Computed values

Au₂CoSnS₄ [I-42m, tetragonal] was studied in MGGAC, where its average DOS within approximately ±0.2 eV of the Fermi level equals 0.633 states/eV per atom.
Within PBEsol, Mg₂IrAl₃ [P6₃/mmc, hexagonal] (remark: without LO-TO splitting) is found to have a highest-frequency Γ mode without LO–TO splitting of 493 1/cm.